Calculated properties

cyclo[C(CH3)(SiI3)CHCHCHCH] adsorbed on Si-terminated HfSi(210) (axes b < c < a) by r²SCAN+rVV10//rev-vdW-DF2 (remark: the same calculation in rev-vdW-DF2 missed its lab check on binding energies; an adsorbate has partly split; some starts fell apart, so it may be short-lived) => Gibbs free energy change on adsorption (harmonic) at 200 °C and 10 Pa -0.95 eV, Gibbs free energy change on adsorption (harmonic) at 300 °C and 10 Pa -0.65 eV, Gibbs free energy change on adsorption (harmonic) at 400 °C and 10 Pa -0.35 eV
CH$_{3}$N(CH$_{3}$)CHCH$_{2}$* on Al-terminated NiAl(100) by r²SCAN+rVV10//rev-vdW-DF2 (remark: the same calculation in rev-vdW-DF2 missed its lab check on binding energies) => Gibbs free energy change on adsorption (harmonic) at 200 °C and 10 Pa -1.16 eV, Gibbs free energy change on adsorption (harmonic) at 300 °C and 10 Pa -0.86 eV, Gibbs free energy change on adsorption (harmonic) at 400 °C and 10 Pa -0.55 eV
Hhfac adsorbed on Rh(100), Hhfac: hexafluoroacetylacetone (enol) by optB88-vdW//rev-vdW-DF2 (remark: the same calculation in rev-vdW-DF2 missed its lab check on binding energies) => Gibbs free energy change on adsorption (harmonic) at 200 °C and 10 Pa -0.99 eV, Gibbs free energy change on adsorption (harmonic) at 300 °C and 10 Pa -0.68 eV, Gibbs free energy change on adsorption (harmonic) at 400 °C and 10 Pa -0.37 eV
TiCpCl3 adsorbed on Si/Ti-terminated C54-TiSi2(131) (axes a < b < c) by RPBE//rev-vdW-DF2 (remark: the same calculation in rev-vdW-DF2 missed its lab check on binding energies; some starts fell apart, so it may be short-lived) => Gibbs free energy change on adsorption (harmonic) at 200 °C and 10 Pa 0.48 eV, Gibbs free energy change on adsorption (harmonic) at 300 °C and 10 Pa 0.77 eV, Gibbs free energy change on adsorption (harmonic) at 400 °C and 10 Pa 1.05 eV